Computed values

Hf2Sn3Se10 (C2/m), 2D form, 1 layer thick by optB88-vdW -> density of states N(E) averaged over approximately E_F ± 0.2 eV 0.234 states/eV per atom
Mn4NiAuN2 (P-6m2) by HSE06 hybrid DFT -> calculated VBM–CBM gap 0.00 eV
Hf5Te4 (I4/m), (110) surface, 22.5 Å film by HSE03 -> calculated VBM–CBM gap 0.00 eV
TiTa3 (P4/mmm) by r2SCAN meta-GGA -> density of states N(E) averaged over approximately E_F ± 0.4 eV 1.449 states/eV per atom
Ni3PdCu2Sn2 (Pn-3m) by DFT (PBEsol) (remark: doubtful: the cell and its end members may not have kept one structure) -> ΔE_mix vs. Fm-3m Ni2CuSn and Fm-3m Pd2CuSn 33.41 meV atom⁻¹
HfAuIn (001) surface (Cmcm), t_film = 8.4 Å by PET-OMAD-S (machine-learned potential) -> surface formation energy 1.32 J m⁻²
Co3PtPd2 (100) surface (C2/m), t_film = 21.9 Å by HSE06 hybrid DFT -> calculated VBM–CBM gap 0.00 eV
Mg2CdS2Se (010) surface (Cmc21), t_film = 3.6 Å by HSE06 hybrid DFT -> calculated smallest valence-to-conduction band gap at the same k-point 3.965 eV
GaAl6P3As4 (P-1), neutral Ga-on-As antisite (next to 4 Al and 2 Ga), 28-atom cell, from the pure elements by r2SCAN meta-GGA -> formation enthalpy 0.78 eV
Sr2TiPtO6 (100) surface (I4/m), t_film = 8.2 Å by HSE06 hybrid DFT -> surface formation energy 1.35 J m⁻²
Mg2Ge2PAs3 (C2), Sn replacing Ge, 1 of 8 replaced by PET-MAD-S 1.6+D3(BJ) (machine-learned potential) -> substitution energy E_sub -0.10 eV
Rb2LiAlF6 (11-20) surface (P-3m1), t_film = 11.7 Å by HLE16 -> E_vac − E_CBM 1.82 eV
RuIr2Co2 (0001) surface (R-3m), t_film = 10.5 Å by r2SCAN meta-GGA -> density of states N(E) averaged over approximately E_F ± 0.2 eV 1.124 states/eV per atom, electron spin polarization in an energy window around E_F -10.37 %, maximum local spin moment 2.222 μB
Zr2Ti4CrN7 (I4/mmm) by r2SCAN+rVV10 (remark: not the ground state) -> density of states N(E) averaged over approximately E_F ± 0.4 eV 0.401 states/eV per atom, electron spin polarization in an energy window around E_F -0.04 %, maximum local spin moment 2.535 μB
Sr4Hf3ZrO12 (P-1), Y replacing Sr (site 2 of 2), 1 of 8 replaced by HSE06 hybrid DFT -> calculated largest E_g near the Fermi energy 5.730 eV, calculated HOMO-LUMO gap 0.000 eV
La2IrAu3Ga4 (P-4m2), neutral Au on the Ga site (site 2 of 3), 30 atoms/cell by HSE06 hybrid DFT -> density of states N(E) averaged over approximately E_F ± 0.4 eV 0.454 states/eV per atom
Ni5Ge (100) surface (C2/m), t_film = 11.0 Å by DFT (PBEsol) -> density of states N(E) averaged over approximately E_F ± 0.2 eV 1.356 states/eV per atom, electron spin polarization in an energy window around E_F -42.97 %, maximum local spin moment 0.325 μB
NiBi2 (Pa-3), (110) surface, 9.2 Å film by r2SCAN meta-GGA -> surface formation energy 0.53 J m⁻²
Ru5Ir6Co (Immm) by vdW-DF2 (remark: doubtful: it includes the strain energy of another functional's geometry) -> heat of formation 0.12 eV/atom
V5Cr3 (110) surface (P4/mmm), t_film = 8.2 Å by DFT (PBEsol) -> density of states N(E) averaged over approximately E_F ± 0.2 eV 1.111 states/eV per atom
NbS2 (R3m), sheet, 1 layer by rVV10 -> heat of formation -1.04 eV/atom
TaCoSi (Pnma) by HSE06 hybrid DFT -> density of states N(E) averaged over approximately E_F ± 0.4 eV 0.205 states/eV per atom
HfZr2TiSi8 (Amm2), Ta replacing Zr, 1 of 8 replaced by HSE06 hybrid DFT -> density of states N(E) averaged over approximately E_F ± 0.4 eV 0.240 states/eV per atom
GaAl2PSb2 (Imm2) by vdW-DF-cx -> electron band mass 0.18 m₀
Ag8In3 (100) surface (C2/m), t_film = 9.0 Å by r2SCAN+D3(BJ)-ATM+SOC (remark: doubtful: it includes the strain energy of another functional's geometry) -> surface formation energy 1.18 J m⁻²
Sc4Bi2O (100) surface (I4/mmm), t_film = 8.6 Å by MACE-MPA-0 (machine-learned potential) -> surface formation energy 0.77 J m⁻²
Ga3Al4As7 (Imm2) by AM05 -> calculated largest E_g near the Fermi energy 1.343 eV, calculated HOMO-LUMO gap 1.343 eV
Sc6SbSe5 (C2/m) by PET-OMat-S (machine-learned potential) (remark: without LO-TO splitting) -> maximum zone-center phonon frequency (no LO-TO splitting) 251 1/cm
Co4PdNi (P-6m2), neutral Pd vacancy defect, 54-atom simulation cell, with respect to the elemental phases by r2SCAN meta-GGA -> formation enthalpy 0.88 eV
Fe2Sn13 (P-1), (001) surface, 15.7 Å film by r2SCAN meta-GGA -> density of states N(E) averaged over approximately E_F ± 0.2 eV 0.499 states/eV per atom
La3NPBi (P21/m), neutral La vacancy (5-fold site), 24-atom cell by DFT-LDA -> density of states N(E) averaged over approximately E_F ± 0.4 eV 0.528 states/eV per atom
Zr2V3Al (R-3m) by r2SCAN meta-GGA -> lattice constant a 5.084 Å, cell length c 13.58 Å